Crystal  Space group  Method  Result
rhombohedral Y₆RhO₁₂ (yttrium rhodium oxide)  R3̄  r2SCAN meta-GGA  electric field gradient Vzz at Y -13.2 ×10²¹ V/m²; electric field gradient asymmetry η at the yttrium nucleus 0.36; electric field gradient Vzz at Rh 1.94 ×10²¹ V/m²; electric field gradient asymmetry η at the rhodium nucleus 0.03
AgAuI2Cl2  C2/c  r²SCAN+rVV10  electric field gradient Vzz at Cl 24.8 ×10²¹ V/m²; electric field gradient asymmetry η at the chlorine nucleus 0.35; Cl NQCC (absolute value) 48.9 MHz; highest ν_NQR(Cl) 25.0 MHz
orthorhombic HoWC₂ (holmium tungsten carbide)  Pnma  r2SCAN meta-GGA  electric field gradient Vzz at W 19.9 ×10²¹ V/m²; electric field gradient asymmetry η at the tungsten nucleus 0.47
monoclinic Sr₂CeHfO₆ (strontium cerium hafnium oxide)  P2₁/c  r2SCAN meta-GGA  electric field gradient Vzz at Sr -5.12 ×10²¹ V/m²; electric field gradient asymmetry η at the strontium nucleus 0.10; Sr NQCC (absolute value) 37.8 MHz; highest ν_NQR(Sr) 6.29 MHz; electric field gradient Vzz at Ce 4.15 ×10²¹ V/m²; electric field gradient asymmetry η at the cerium nucleus 0.05
orthorhombic MgNi₂P (magnesium nickel phosphide)  Cmcm  r2SCAN meta-GGA  electric field gradient Vzz at Mg 0.48 ×10²¹ V/m²; electric field gradient asymmetry η at the magnesium nucleus 0.11; Mg NQCC (absolute value) 2.30 MHz; highest ν_NQR(Mg) 0.689 MHz; electric field gradient Vzz at Ni -1.72 ×10²¹ V/m²; electric field gradient asymmetry η at the nickel nucleus 0.45
TiTaMnFe  P4mm  r2SCAN meta-GGA  electric field gradient Vzz at Fe -1.47 ×10²¹ V/m²; electric field gradient asymmetry η at the iron nucleus 0.00
Ba2TeBr2  P-3m1  r²SCAN+rVV10  electric field gradient Vzz at Br -0.093 ×10²¹ V/m²; electric field gradient asymmetry η at the bromine nucleus 0.00; Br NQCC (absolute value) 0.691 MHz; highest ν_NQR(Br) 0.346 MHz
tetragonal V₅Mn₄Fe intermetallic  P4/mmm  r2SCAN meta-GGA  electric field gradient Vzz at Fe 0.11 ×10²¹ V/m²; electric field gradient asymmetry η at the iron nucleus 0.00
monoclinic NiCr(PO₄)₂  P2₁/m  r²SCAN+U  electric field gradient Vzz at Ni -6.26 ×10²¹ V/m²; electric field gradient asymmetry η at the nickel nucleus 0.08; Ni NQCC (absolute value) 24.5 MHz; highest ν_NQR(Ni) 12.3 MHz; electric field gradient Vzz at Cr 5.97 ×10²¹ V/m²; electric field gradient asymmetry η at the chromium nucleus 0.72
Ca2MnRh3As4  P-4m2  r2SCAN meta-GGA  electric field gradient Vzz at Ca 0.52 ×10²¹ V/m²; electric field gradient asymmetry η at the calcium nucleus 0.32; Ca NQCC (absolute value) 0.516 MHz; highest ν_NQR(Ca) 0.109 MHz; electric field gradient Vzz at Mn 1.28 ×10²¹ V/m²; electric field gradient asymmetry η at the manganese nucleus 0.79
orthorhombic Cs₂CeInCl₆ (cesium cerium indium chloride)  Pmmn  r²SCAN+U  electric field gradient Vzz at Cs -3.02 ×10²¹ V/m²; electric field gradient asymmetry η at the cesium nucleus 0.75; Cs NQCC (absolute value) 0.250 MHz; highest ν_NQR(Cs) 0.050 MHz; electric field gradient Vzz at In 1.80 ×10²¹ V/m²; electric field gradient asymmetry η at the indium nucleus 0.80
orthorhombic Sn₃TeSe₂  Immm  r²SCAN+rVV10  electric field gradient Vzz at Te -4.56 ×10²¹ V/m²; electric field gradient asymmetry η at the tellurium nucleus 0.27; electric field gradient Vzz at Se 1.59 ×10²¹ V/m²; electric field gradient asymmetry η at the selenium nucleus 0.33
Ba2Mg3Ga  R-3m  r2SCAN meta-GGA  electric field gradient Vzz at Ba -2.30 ×10²¹ V/m²; electric field gradient asymmetry η at the barium nucleus 0.00; Ba NQCC (absolute value) 13.1 MHz; highest ν_NQR(Ba) 6.56 MHz; electric field gradient Vzz at Mg -0.36 ×10²¹ V/m²; electric field gradient asymmetry η at the magnesium nucleus 0.33
hexagonal RbLiCrO₄ (rubidium lithium chromium oxide)  P6₃  r2SCAN meta-GGA  electric field gradient Vzz at Rb -3.47 ×10²¹ V/m²; electric field gradient asymmetry η at the rubidium nucleus 0.00; Rb NQCC (absolute value) 11.2 MHz; highest ν_NQR(Rb) 5.61 MHz; electric field gradient Vzz at Li 0.032 ×10²¹ V/m²; electric field gradient asymmetry η at the lithium nucleus 0.00
RhRuS4  P21/c  r2SCAN meta-GGA  electric field gradient Vzz at Rh -3.59 ×10²¹ V/m²; electric field gradient asymmetry η at the rhodium nucleus 0.38; electric field gradient Vzz at Ru -3.91 ×10²¹ V/m²; electric field gradient asymmetry η at the ruthenium nucleus 0.24; Ru NQCC (absolute value) 43.5 MHz; highest ν_NQR(Ru) 12.9 MHz
tetragonal SrPt₄Si₄ (strontium platinum silicide)  I422  r2SCAN meta-GGA  electric field gradient Vzz at Sr 10.0 ×10²¹ V/m²; electric field gradient asymmetry η at the strontium nucleus 0.00; Sr NQCC (absolute value) 73.8 MHz; highest ν_NQR(Sr) 12.3 MHz; electric field gradient Vzz at Si 1.45 ×10²¹ V/m²; electric field gradient asymmetry η at the silicon nucleus 0.26
Ti2NbFe5B2  P4/mbm  r2SCAN meta-GGA  electric field gradient Vzz at Ti 0.84 ×10²¹ V/m²; electric field gradient asymmetry η at the titanium nucleus 0.83; Ti NQCC (absolute value) 5.00 MHz; highest ν_NQR(Ti) 0.992 MHz; electric field gradient Vzz at Nb 0.39 ×10²¹ V/m²; electric field gradient asymmetry η at the niobium nucleus 0.00
monoclinic CaHf₃Zr₂N₆ (calcium hafnium zirconium nitride)  C2/m  r2SCAN meta-GGA  electric field gradient Vzz at Ca -1.10 ×10²¹ V/m²; electric field gradient asymmetry η at the calcium nucleus 0.27; Ca NQCC (absolute value) 1.09 MHz; highest ν_NQR(Ca) 0.231 MHz; electric field gradient Vzz at Zr -1.40 ×10²¹ V/m²; electric field gradient asymmetry η at the zirconium nucleus 0.25
tetragonal Sr₃Ag₂In intermetallic  P4/mmm  r2SCAN meta-GGA  electric field gradient Vzz at In -13.0 ×10²¹ V/m²; electric field gradient asymmetry η at the indium nucleus 0.00; In NQCC (absolute value) 242 MHz; highest ν_NQR(In) 40.4 MHz
Cs2LiNiF6  C2/m  r²SCAN+U  electric field gradient Vzz at Cs 5.14 ×10²¹ V/m²; electric field gradient asymmetry η at the cesium nucleus 0.34; Cs NQCC (absolute value) 0.426 MHz; highest ν_NQR(Cs) 0.090 MHz; electric field gradient Vzz at Li 0.126 ×10²¹ V/m²; electric field gradient asymmetry η at the lithium nucleus 0.56
tetragonal CoNi₂ZnN (cobalt nickel zinc nitride)  P4/mmm  r2SCAN meta-GGA  electric field gradient Vzz at N -0.92 ×10²¹ V/m²; electric field gradient asymmetry η at the nitrogen nucleus 0.00; N NQCC (absolute value) 0.454 MHz; highest ν_NQR(N) 0.340 MHz
orthorhombic Ti₂Fe₂Zn intermetallic  Immm  r2SCAN meta-GGA  electric field gradient Vzz at Zn 7.32 ×10²¹ V/m²; electric field gradient asymmetry η at the zinc nucleus 0.74; Zn NQCC (absolute value) 21.6 MHz; highest ν_NQR(Zn) 5.97 MHz
La2YScTe4  P2/m  r²SCAN+rVV10  electric field gradient Vzz at Y 0.18 ×10²¹ V/m²; electric field gradient asymmetry η at the yttrium nucleus 0.64; electric field gradient Vzz at Sc -0.20 ×10²¹ V/m²; electric field gradient asymmetry η at the scandium nucleus 0.12; Sc NQCC (absolute value) 1.05 MHz; highest ν_NQR(Sc) 0.226 MHz
BaSrMgF6  P-31c  r2SCAN meta-GGA  electric field gradient Vzz at Ba 0.67 ×10²¹ V/m²; electric field gradient asymmetry η at the barium nucleus 0.00; Ba NQCC (absolute value) 3.82 MHz; highest ν_NQR(Ba) 1.91 MHz; electric field gradient Vzz at Sr 8.20 ×10²¹ V/m²; electric field gradient asymmetry η at the strontium nucleus 0.00
orthorhombic LaAu₄Ge₂ (lanthanum gold germanide)  Cmmm  r2SCAN meta-GGA  electric field gradient Vzz at La -2.99 ×10²¹ V/m²; electric field gradient asymmetry η at the lanthanum nucleus 0.18; La NQCC (absolute value) 14.9 MHz; highest ν_NQR(La) 3.18 MHz; electric field gradient Vzz at Ge 6.14 ×10²¹ V/m²; electric field gradient asymmetry η at the germanium nucleus 0.06
rhombohedral BaMg₄AgIn₂ intermetallic  R3̄m  r2SCAN meta-GGA  electric field gradient Vzz at Ba -2.39 ×10²¹ V/m²; electric field gradient asymmetry η at the barium nucleus 0.00; Ba NQCC (absolute value) 13.7 MHz; highest ν_NQR(Ba) 6.83 MHz; electric field gradient Vzz at Ag 3.86 ×10²¹ V/m²; electric field gradient asymmetry η at the silver nucleus 0.00
monoclinic Ca₄InGe₄ (calcium indium germanide)  C2/c  r2SCAN meta-GGA  electric field gradient Vzz at In -6.32 ×10²¹ V/m²; electric field gradient asymmetry η at the indium nucleus 0.69; In NQCC (absolute value) 118 MHz; highest ν_NQR(In) 18.9 MHz
tetragonal Ta₅Ga₂Si (tantalum gallium silicide)  I4/mcm  r2SCAN meta-GGA  electric field gradient Vzz at Ga -4.45 ×10²¹ V/m²; electric field gradient asymmetry η at the gallium nucleus 0.90; Ga NQCC (absolute value) 18.4 MHz; highest ν_NQR(Ga) 10.4 MHz; electric field gradient Vzz at Si 1.59 ×10²¹ V/m²; electric field gradient asymmetry η at the silicon nucleus 0.00
ThSi2-type BaGe2  I41/amd  r2SCAN meta-GGA  electric field gradient Vzz at Ba -1.19 ×10²¹ V/m²; electric field gradient asymmetry η at the barium nucleus 0.00; Ba NQCC (absolute value) 6.77 MHz; highest ν_NQR(Ba) 3.39 MHz; electric field gradient Vzz at Ge 12.3 ×10²¹ V/m²; electric field gradient asymmetry η at the germanium nucleus 0.86
orthorhombic Ni₃O₂(BO₃)  Pbam  r²SCAN+U  electric field gradient Vzz at B 2.74 ×10²¹ V/m²; electric field gradient asymmetry η at the boron nucleus 0.04; B NQCC (absolute value) 2.69 MHz; highest ν_NQR(B) 1.35 MHz
orthorhombic Ti₅CrCo₆ intermetallic  Cmmm  r2SCAN meta-GGA  electric field gradient Vzz at Cr 0.60 ×10²¹ V/m²; electric field gradient asymmetry η at the chromium nucleus 0.98; Cr NQCC (absolute value) 2.18 MHz; highest ν_NQR(Cr) 1.25 MHz
orthorhombic LaRuGa₄ intermetallic  Pmma  r2SCAN meta-GGA  electric field gradient Vzz at La 6.47 ×10²¹ V/m²; electric field gradient asymmetry η at the lanthanum nucleus 0.76; La NQCC (absolute value) 32.2 MHz; highest ν_NQR(La) 6.48 MHz; electric field gradient Vzz at Ru 0.92 ×10²¹ V/m²; electric field gradient asymmetry η at the ruthenium nucleus 0.86